Calculated properties

| compound | symmetry | system | method | remark | result |
|---|---|---|---|---|---|
| orthorhombic Ga8CuY2 | Cmmm | - | r²SCAN+rVV10 | - | density of states within about 0.4 eV of the Fermi energy 0.324 states/eV per atom |
| dhcp Al | - | - | GGA-PBEsol | - | density of states within about 0.4 eV of the Fermi energy 0.425 states/eV per atom |
| tetragonal Al4CuRu | I422 | neutral antisite Cu on the Ru sublattice (Cu_Ru), supercell of 24 atoms | GGA-PBEsol | - | density of states within about 0.4 eV of the Fermi energy 0.463 states/eV per atom |
| W3ZrS8 | P-6m2 | Cl substituting for S (site 1 of 4), 1 in 24 | GFN1-xTB (tight binding) | - | density of states within about 0.4 eV of the Fermi energy 0.186 states/eV per atom |
| triclinic Si4CGe3 | P1 | N substitutional on C (N_C), 1 in every 4 substituted | DFT-LDA | - | density of states within about 0.4 eV of the Fermi energy 0.130 states/eV per atom |
| orthorhombic MoTiN2 | Pmm2 | neutral vacant N site (Va_N) (next to 4 Mo and 2 Ti), supercell of 32 atoms | r²SCAN | - | density of states within about 0.4 eV of the Fermi energy 0.258 states/eV per atom |
| NbWC2 | P-6m2 | P substituting for C (next to 3 Nb and 3 W), 1 in 16 | r²SCAN | - | density of states within about 0.4 eV of the Fermi energy 0.354 states/eV per atom |
| monoclinic NiPdIr2Si2Ge2 | Pm | - | PW91 | - | density of states within about 0.4 eV of the Fermi energy 0.272 states/eV per atom |
| NbWS2Te2 | P-6m2 | - | rev-vdW-DF2 | - | density of states within about 0.4 eV of the Fermi energy 0.518 states/eV per atom; VRH shear modulus G 13.40 GPa; Young's modulus (Voigt–Reuss–Hill average) 36.27 GPa; c11 81.72 GPa; c12 67.20 GPa; c13 13.77 GPa |
| hexagonal VN | P63/mmc | S substitutional on N (S_N), with 12.5% sulfur | r²SCAN | - | density of states within about 0.4 eV of the Fermi energy 0.547 states/eV per atom |
| tetragonal ordered Ba0.5Sr0.5NbO3 | P4/mmm | neutral vacant Nb site (Va_Nb), supercell of 30 atoms | DFT-LDA | - | density of states within about 0.4 eV of the Fermi energy 0.106 states/eV per atom |
| hexagonal ordered Ta0.5Nb0.5WSe4 | P-6m2 | - | DFT-LDA | - | density of states within about 0.4 eV of the Fermi energy 0.375 states/eV per atom |
| monoclinic Nb2Ta2TiN5 | C2/m | - | r²SCAN | - | density of states within about 0.4 eV of the Fermi energy 0.345 states/eV per atom |
| hexagonal Cu3Ge | P-6m2 | In substitutional on Ge (In_Ge), 1 in every 9 substituted | GGA-PBEsol | - | density of states within about 0.4 eV of the Fermi energy 0.332 states/eV per atom |
| tetragonal Pd2BaP2 | P4/mmm | - | WC | - | density of states within about 0.4 eV of the Fermi energy 0.335 states/eV per atom |
| hexagonal Sn3Pt2 | P63/mmc | neutral vacant Sn site (Va_Sn) (10-fold site), supercell of 30 atoms | GGA-PBEsol | doubtful | density of states within about 0.4 eV of the Fermi energy 0.360 states/eV per atom |